Calculated properties

luzonite Ga0.75Al0.25As, silver at an interstitial site, an ordered alloy by DD-RSH-CAM (remark: a lower state may be missing; the guest may have taken a host atom's site; this method missed its lab check) -> lowest stable charge state -1 e
hydroxylated α-Al2O3(0001) (15.3 bridging OH/nm²), band of the antisymmetric C-H stretch of CH3 bonded to Si (the lower in wavenumber of 2 such; 2 modes per cell) at the reacting site after the step O-H* + O-SiMe2(NMe2)* → (O)2SiMe2* + HNMe2 (earlier: SiMe2(NMe2)2 binds at O-H and loses NMe2 as HNMe2), 1.4 nm² cell by rev-vdW-DF2 (remark: the product may have lower forms) -> mean bond length ⟨r⟩ of the stretching bonds 1.104 Å
Si–Si bond cleavage in the silicon cluster model SiH2F-SiH3 by HF2⁻ in the presence of NH4⁺ in aqueous solution, 3 further explicit waters, etchant at 1 mol/L, its parts already together, associative path by ωB97M-V/C-PCM//B3LYP-D4 (remark: this method missed its lab check) -> Gibbs free energy of activation ΔG‡ at 25 °C for the greatest climb from the reactants or any previously reached minimum 76.3 kJ/mol, decadic logarithm of the Eyring–Polanyi rate per bond in s⁻¹ at 25 °C with the pre-formed etchant complex at 1 mol dm⁻³ -0.6
the aqueous cleavage of the B-N bond of B(NH2)(OH)-NHB(NH2)2 (a cluster model of boron nitride) by water, 3 further explicit waters, in pure water, associative path by DLPNO-CCSD(T)/CBS//B3LYP-D4 plus ωB97M-V/SMD solvation (remark: this method missed its lab check; in ωB97M-V/SMD it lies below a neighboring minimum, so is no barrier from that side) -> Gibbs free energy change at 25 °C from the separated reactants to transition state 1 (B-O bond-forming step) 83.6 kJ/mol, Gibbs energy ΔG of transition state 3 (hydrogen transfer step) with respect to infinitely separated reactants at 25 °C 37.8 kJ/mol